hexagonal Tb(OH)3 in P63/m | r2SCAN meta-GGA | mean electron mass 0.60 m_e
Pt$_2$RhNi$_2$W in Pmc2$_1$, no. 26 | r2SCAN meta-GGA | states at Fermi level with spin-orbit coupling 0.83 per eV per atom | cohesive energy with spin-orbit coupling 5.51 eV/atom
ZnNaKP$_2$O$_7$ in P2$_1$/c, no. 14 | r2SCAN meta-GGA | energy above hull 0.0 meV/atom | cohesive energy 4.87 eV/atom | density 2.96 g/cm³
MgNa$_2$F$_4$ in Pbam, no. 55 | r2SCAN meta-GGA | mean Bader charge (Na) 0.90 e | mean Bader charge (Mg) 1.79 e | mean Bader charge (F) -0.90 e
GeIrTe in P2$_1$, no. 4 | r2SCAN meta-GGA | electrons per atom (filled shells, Te 5s) 1.8 | band centre from the valence band top (filled shells, Te 5s) -12.00 eV | electrons per atom (filled shells, Te 5p) 4.0 | band centre from the valence band top (filled shells, Te 5p) -3.92 eV
Zn$_5$MgBa$_2$ in P1, no. 1 | r2SCAN meta-GGA | permittivity at 633 nm (ε1) -7.1 | permittivity at 633 nm (ε2) 17
Ag$_3$FeSc$_4$ in P4/mmm, no. 123 | r2SCAN meta-GGA | mean Bader basin volume (Sc) 12.0 Å³ | mean Bader basin volume (Fe) 23.4 Å³ | mean Bader basin volume (Ag) 27.0 Å³
Cu$_5$Pt$_5$Sr$_2$ in Pmmm, no. 47 | r2SCAN meta-GGA | electrons per atom (filled shells, Pt 5d) 9.2 | band centre from the Fermi level (filled shells, Pt 5d) -3.03 eV | electrons per atom (filled shells, Cu 3d) 9.8 | band centre from the Fermi level (filled shells, Cu 3d) -2.61 eV
LuAl in Pbcm | r2SCAN meta-GGA | permittivity at 633 nm (ε1) -4.4 | permittivity at 633 nm (ε2) 20
AuPdLa$_2$ in P2$_1$/m, no. 11 | r2SCAN meta-GGA | absorption of a small sphere in water (400 to 700 nm) 24 μm²/μm³ | absorption of a small sphere in water (700 to 1350 nm) 7.1 μm²/μm³
Ga$_7$Fe$_9$O$_{24}$ in P1, no. 1 | r²SCAN+U shifted to the HSE06 gap | refractive index at 589 nm (at 33° from c) 2.15 | refractive index at 589 nm (at 34° from b) 2.20 | refractive index at 589 nm (at 11° from a) 2.22
CsScVI6 in P312 | r²SCAN+U+rVV10 shifted to the HSE06 gap | refractive index at long wavelengths 1.94 | electronic permittivity 3.75 | refractive index at 589 nm 2.02 | birefringence at long wavelengths 0.042 | birefringence at 589 nm 0.061 | Abbe number 14
Cs4NiP2S8 in P-1 | r²SCAN+rVV10 | nearest neighbours (P–S) 2.01 Å | nearest neighbours (Ni–S) 2.20 Å | nearest neighbours (Cs–S) 3.45 Å
C$_6$H$_5$Ag$_2$ClO$_5$S in P2$_1$/c, no. 14 | r²SCAN+rVV10 shifted to the HSE06 gap | refractive index at 589 nm (along b) 1.83 | refractive index at 589 nm (at 22° from a) 1.88 | refractive index at 589 nm (at 33° from c) 2.05
NpLi$_2$Br$_6$ in P$\bar{3}$1m, no. 162 | r²SCAN+rVV10 | energy of formation -1.67 eV/atom
InAu$_4$Ca$_2$Ge$_3$ in P$\bar{4}$m2, no. 115 | r2SCAN meta-GGA | shear modulus 22.5 GPa | Young's modulus 61.7 GPa | Poisson ratio 0.37 | density 9.39 g/cm³ | hydrostatic bulk modulus 79.3 GPa | universal anisotropy index 0.18